{"formula": "monoclinic SrRb2B3CN2", "sg": "C2", "xc": "r2SCAN+rVV10", "D_calc [g/cm³]": 2.34, "signed distance to the hull of all other phases (positive above) [meV per atom]": 86, "atomization energy per atom [eV/atom]": 5.11}
{"formula": "trigonal Zr3HgPbB4Bi", "sg": "P3m1", "xc": "r²SCAN", "D_calc [g/cm³]": 8.97, "signed distance to the hull of all other phases (positive above) [meV per atom]": 77, "atomization energy per atom [eV/atom]": 5.40, "DOS at the Fermi level [per eV per atom]": 0.38}
{"formula": "hexagonal La3K2As3", "sg": "P6_3/mcm", "case": "no spin", "xc": "r2SCAN+rVV10", "D_calc [g/cm³]": 5.05, "atomization energy per atom [eV/atom]": 4.09, "DOS at the Fermi level [per eV per atom]": 0.437}
{"formula": "rhombohedral Sc5Tl3O12", "sg": "R3", "xc": "r²SCAN", "D_calc [g/cm³]": 6.59, "signed distance to the hull of all other phases (positive above) [meV per atom]": 43, "atomization energy per atom [eV/atom]": 5.67}